Computed values

| formula | theory | remark | result |
|---|---|---|---|
| *C₂H₆ → *C₂H₅ + *H over Mo(110) | harmonic transition-state theory on optB88-vdW//rev-vdW-DF2 | the same calculation in rev-vdW-DF2 missed its lab check on barriers | log10 of the forward rate constant in s⁻¹ at 200 °C 5.1; log10 of the forward rate constant in s⁻¹ at 300 °C 6.2; log10 of the forward rate constant in s⁻¹ at 400 °C 7.0; 300 °C reverse rate constant per site at unit coverages, log10(k/s⁻¹) 2.1; log10 of the reaction probability per incident gas molecule at 300 °C -5.4 |
| surface step RuF₅* + B* → RuF₄* + BF* on the (0001) face of ruthenium | harmonic transition-state theory on r²SCAN+rVV10//rev-vdW-DF2 | the same calculation in rev-vdW-DF2 missed its lab check on barriers; further bonds break past the saddle | log10 k_fwd (s⁻¹ per site, unit coverages) at 200 °C 4.4; log10 k_fwd (s⁻¹ per site, unit coverages) at 300 °C 5.8; log10 k_fwd (s⁻¹ per site, unit coverages) at 400 °C 6.8; 300 °C reverse rate constant per site at unit coverages, log10(k/s⁻¹) -8.9 |
| surface step CHCHC(O)CHCC* + O* → CCHC(O)CHCC* + OH* on the (211) face of rhodium | harmonic transition-state theory on optB88-vdW//rev-vdW-DF2 | the same calculation in rev-vdW-DF2 missed its lab check on barriers | log10 k_fwd (s⁻¹ per site, unit coverages) at 200 °C -0.5; log10 k_fwd (s⁻¹ per site, unit coverages) at 300 °C 1.8; log10 k_fwd (s⁻¹ per site, unit coverages) at 400 °C 3.4; 300 °C reverse rate constant per site at unit coverages, log10(k/s⁻¹) -1.5 |